Calculated properties

Task: estimate the r²SCAN-L result for TaMoAsP (Imm2).
Answer: V/N 16.1 Å^3/atom